Simulation summary

DFT-r2SCAN predicts that Pr2CuN3 [Immm] has an average DOS within approximately ±0.2 eV of the Fermi level of 0.850 states/eV per atom, a spin polarization near EF of 88.63 % and a maximum local spin moment of 1.652 Bohr magnetons.
DFT (LDA) predicts that CaSn2Bi2 [R-3m, no. 166] (-2% (10-10) biaxial strain) has an average DOS within approximately ±0.2 eV of the Fermi level of 0.088 states/eV per atom, a ΔE vs. the undeformed cell of 5.577 meV/atom and a mean in-plane normal stress in the tension-positive convention of -1.516 GPa.
DFT-r2SCAN predicts that TiZnGa2 [P4/mmm, no. 123] has an average DOS within approximately ±0.2 eV of the Fermi level of 0.260 states/eV per atom, a mean Fermi velocity ⟨vF⟩ of 7.215 10⁵ m/s, a Hill-averaged shear modulus GH of 75.81 GPa, an aggregate Young's modulus Y (VRH) of 187.0 GPa, an elastic stiffness constant C11 of 219.5 GPa and an elastic stiffness constant C12 of 62.65 GPa.
LAK predicts that Ca4AgSnN2 [Amm2, no. 38] (+2.4% uniaxial strain parallel to [001]) has an average DOS within approximately ±0.2 eV of the Fermi level of 0.261 states/eV per atom.
DFT-r2SCAN gives Ru3AlCo3 [R3m, no. 160] (remark: not the ground state) an average DOS within approximately ±0.2 eV of the Fermi level of 0.758 states/eV per atom, a spin polarization near EF of -20.79 % and a maximum local spin moment of 2.096 Bohr magnetons.
MS-PBEl predicts that Cs2KTiF6 [Fm-3m, no. 225] (-2.25% (111) biaxial strain) (remark: doubtful: the cells may be in different spin or electronic states, so their differences needn't come from the stated change) has an average DOS within approximately ±0.2 eV of the Fermi level of 0.559 states/eV per atom.
r²SCAN+SOC predicts that Ni3Cu3Ga2 [Pmmm, no. 47] (+3% (010) biaxial strain) has an average DOS within approximately ±0.2 eV of the Fermi level of 0.303 states/eV per atom.
DFT (LDA) predicts that RhCu3 [I4/mmm] (+2.4% shear strain between [100] and [001]) has an average DOS within approximately ±0.2 eV of the Fermi level of 0.675 states/eV per atom and a mean Fermi velocity ⟨vF⟩ of 2.214 10⁵ m/s.